First-principles data

At the PBEsol level, a nickel interstitial (Ni_i) in alpha-gallium mononitride (charge +2, 2 unpaired electrons) shows a minimum principal value of the onsite force-constant tensor Φ_ii of the nickel atom of 8.3 eV/Å², a Ni self-force constant in the principal direction of intermediate stiffness of 15.2 eV/Å² and a maximum principal value of the onsite force-constant tensor Φ_ii of the nickel atom of 15.2 eV/Å².